DFT results

At the GGA-PBEsol level, La4CrWO12 [Amm2] (remark: doubtful) shows an electron band mass of 2.41 m0.
At the WC level, K2Pd3Te4 [Fddd] shows an electron band mass of 0.45 m0.
At the AM05 level, BiSbI6 [R-3] shows an electron band mass of 0.56 m0.
According to DFT-LDA, B2PN [Cm] (remark: doubtful) has an electron band mass of 0.41 m0.
According to GGA-PBE, Ag6BiSbSe6 [R3] has an electron band mass of 0.38 m0.
According to DFT-LDA, MgVPO6 [Cm] (remark: doubtful) has an electron band mass of 2.46 m0.
According to PBE+D3(BJ), ZnIn2Te3Se [Cm] (remark: doubtful) has an electron band mass of 0.09 m0.
At the DFT-LDA level, Al4In2Ga2Te3Se5 [Pm] shows an electron band mass of 0.16 m0.
At the revPBE+D3(BJ) level, NaLiH4N2 [Fdd2] shows an electron band mass of 0.46 m0.
According to r²SCAN, KNaPdH4 [I-4m2] has an electron band mass of 0.64 m0.
According to r²SCAN, GaAlAsSb [R3m] has an electron band mass of 0.10 m0.
According to PBE+D3, a freestanding sheet of CaCdI4 [P2/m] (4-layer stack) has an electron band mass of 0.45 m0.
At the GGA-PBEsol level, SiCO4 [C2221] shows an electron band mass of 0.57 m0.
At the PBE+D3(BJ) level, Hf4PtS8Se2 [Cm] shows an electron band mass of 0.90 m0.
According to r²SCAN, Al4AsP3 [P-43m] has an electron band mass of 0.30 m0.
At the r2SCAN+D3(BJ)-ATM level, YGaAlN3 [Cc] shows an electron band mass of 0.62 m0.
At the DFT-LDA level, Na2TaNbS6 [R3] shows an electron band mass of 0.46 m0.
According to vdW-DF, Li3Ag2F5 [Immm] has an electron band mass of 0.57 m0.
At the DFT-LDA level, a freestanding sheet of 3R-molybdenum disulfide [R3m] (4-layer stack) shows an electron band mass of 0.70 m0.
At the PBE+D3(BJ) level, a sheet of WSSe [P3m1] (1 layer) (remark: doubtful) shows an electron band mass of 0.64 m0.
According to TASK, HfZrGeSiO8 [Pm] has an electron band mass of 0.61 m0.
According to r²SCAN, In3AlO6 [Cm] has an electron band mass of 0.23 m0.
According to DFT-LDA, titanium orthosilicate [Cmmm] has an electron band mass of 0.81 m0.
At the GGA-PBE level, Cs4SnPb3F12 [Im-3m] shows an electron band mass of 0.38 m0.